rhombohedral ordered Sn0.75Ge0.25Te [#160]
functional: DFT-r2SCAN
maximum zone-centre vibrational frequency of the computational cell: 142.6 cm^-1
formation energy referenced to the R3m phases of GeTe and SnTe: 10.29 meV/atom

Cs2NiF5 [P4/mmm], -1.2% uniaxial strain along [001]
functional: DFT-r2SCAN
maximum zone-centre vibrational frequency of the computational cell: 578.7 cm^-1
maximum site-projected spin moment: 0.833 Bohr magnetons
strain energy: 0.612 meV/atom
uniaxial stress (tension positive): -0.791 GPa

YHfNO2 [I212121]
functional: DFT-r2SCAN
remark: doubtful: two programs disagree under PBEsol
maximum zone-centre vibrational frequency of the computational cell: 853.3 cm^-1

cubic TaFeCoSi [#216]
functional: PET-OMat-S (machine-learned potential)
maximum zone-centre vibrational frequency of the computational cell: 316.8 cm^-1

monoclinic Al4HfZrN4 [#10]
functional: r²SCAN+D3(BJ)
remark: doubtful: the k-mesh, or the interpolation on it, may be too coarse
maximum zone-centre vibrational frequency of the computational cell: 648.5 cm^-1

rhombohedral NiF3 [#167]
functional: MACE-MPA-0 (machine-learned potential)
maximum zone-centre vibrational frequency of the computational cell: 399.7 cm^-1

monoclinic NbVS5 [#11]
functional: rVV10
maximum zone-centre vibrational frequency of the computational cell: 505.9 cm^-1
formation energy referenced to the P21/m phases of V2S5 and Nb2S5: 15.03 meV/atom

monoclinic OsRuFe2P8 [#12]
functional: DFT-r2SCAN
maximum zone-centre vibrational frequency of the computational cell: 505.1 cm^-1
formation energy referenced to the P2/m phases of RuFeP4 and OsFeP4: -0.744 meV/atom

tetragonal ordered Hf0.25Zr0.75O2 [#121]
functional: DFT-r2SCAN
maximum zone-centre vibrational frequency of the computational cell: 712.7 cm^-1
formation energy referenced to the P42/nmc phases of HfO2 and ZrO2: 0.805 meV/atom

Mg2Cd2Zn2Se3S3 [P1]
functional: DFT-PBEsol
maximum zone-centre vibrational frequency of the computational cell: 346.7 cm^-1
formation energy referenced to the Cm phases of MgCdZnSe3 and MgCdZnS3: 1.646 meV/atom
hole effective mass (harmonic mean over directions): 0.359 m_0

BiSI [P3m1]
functional: HSE06+D3(BJ)
maximum zone-centre vibrational frequency of the computational cell: 251.7 cm^-1

monoclinic ordered Zr0.5Ti0.5S3 [#6]
functional: vdW-DF3-opt1
maximum zone-centre vibrational frequency of the computational cell: 536.1 cm^-1

monoclinic ordered Hf0.5Ti0.5S3 [#6]
functional: rVV10
maximum zone-centre vibrational frequency of the computational cell: 534.1 cm^-1
formation energy referenced to the P21/m phases of HfS3 and TiS3: 10.11 meV/atom

trigonal InGaSTe [#156]
functional: PET-OMat-S+D3(BJ) (machine-learned potential)
maximum zone-centre vibrational frequency of the computational cell: 263.1 cm^-1

monoclinic CdCl3 [#5]
functional: DFT-HSE06
maximum zone-centre vibrational frequency of the computational cell: 285.1 cm^-1

monoclinic Li2SiSeS2 [#9]
functional: DFT-r2SCAN
maximum zone-centre vibrational frequency of the computational cell: 587.3 cm^-1
formation energy referenced to the Cc phases of Li2SiSe3 and Li2SiS3: -10.09 meV/atom